Computed values

high-temperature BaSiO₃
functional: HSE06 with spin-orbit coupling where it matters, over all directions
average electron effective mass: 0.44 m₀

Rb₂K₂Bi₂Si₂O₇(CO₃)₂ in C2
functional: r2SCAN, without spin-orbit coupling, over all directions
average electron effective mass: 0.99 m₀

WMoAs₄Te₄ in Pmma
functional: r2SCAN, without spin-orbit coupling, over all directions
average electron effective mass: 0.53 m₀

LaAgO₂ in R3̄m
functional: HSE06 with spin-orbit coupling where it matters, over all directions
average electron effective mass: 0.73 m₀